Calculations on an ordered monolayer of the amine C6H7N (R-NH2 → RNH2*, R = phenyl) on bare Cu(111) with r2SCAN+rVV10 on rev-vdW-DF2 geometries (remark: this kind of calculation missed its lab check; at one density or more, not every molecule is bonded to the surface) yield a packing density with the lowest energy per molecule (out of 3.64, 4.55 and 5.21) of 3.64 molecules/nm². Calculations on an ordered monolayer of the carboxylic acid C12H24O2 (R-COOH → RCOO* + ½ H2, R = undecyl) on bare Mo(110) with BEEF-vdW on rev-vdW-DF2 geometries (remark: this kind of calculation missed its lab check; at one density or more, a carboxylate has bent over, and binds through its carbon too) yield a packing density with the lowest energy per molecule (out of 3.58, 4.09 and 4.77) of 3.58 molecules/nm². With r2SCAN+rVV10 on rev-vdW-DF2 geometries, we obtain for an ordered monolayer of the sulfonic acid C12H26O3S (R-SO3H → RSO3* + H*, R = dodecyl, H* on a surface anion) on pristine anatase TiO2(101) (remark: this kind of calculation missed its lab check) a packing density with the lowest energy per molecule (out of 2.58, 3.45 and 5.17) of 2.58 molecules/nm². Calculations on an ordered monolayer of the thiol C12H26S (R-SH → RS* + ½ H2, R = dodecyl) on clean Au(111) with BEEF-vdW on rev-vdW-DF2 geometries (remark: this kind of calculation missed its lab check; without the metal adatoms that real thiolates bind; without the herringbone reconstruction) yield a packing density with the lowest energy per molecule (out of 3.92, 4.58 and 5.49) of 4.58 molecules/nm².